Computed values

formula  space group  system  method  remark  result
β-Si3N4  P63/m  Al on Si's site, neutral, 1 unpaired electron, 1e20 defects/cm³, averaged over directions  r2SCAN + T-matrix and Boltzmann transport  this method missed its lab check; leaves out scattering by the defect's spin or reorientation; this method makes the pure crystal's conductivity far too high; sensitive to a small gap between the defect's levels  κL at 200 K 187 W/(m·K); κL at 400 K 93.1 W/(m·K); κL at 600 K 62.4 W/(m·K)
hydroxylated m-ZrO₂(1̄11) (4.5 bridging OH nm⁻²)  -  reaction O-H* + Zr(NEt2)4 → O-Zr(NEt2)3* + HNEt2 (first ligand exchange), simulation box cross-sectional area: 1.33 nm2  rev-vdW-DF2//r2SCAN+rVV10  r2SCAN+rVV10 missed its lab check on barriers; a barrierless path may exist  E(TS) − E(adsorbed reactants) 0.18 eV; energy of the transition state with respect to the infinitely separated reactants -1.50 eV; reverse activation energy relative to the adsorbed products 0.83 eV